{"compound": "O on N's site in a stack of monoclinic HfO2(010) between TiN(001) electrodes with 3.7 more O per nm²", "system": "depth in electrode 4.2 Å (from interface 1), coordination 6 Ti, sheet density 9.4×10¹³ cm⁻²", "method": "LAK", "remark": "one site in one model", "Bader charge of the O atom [e]": -1.49}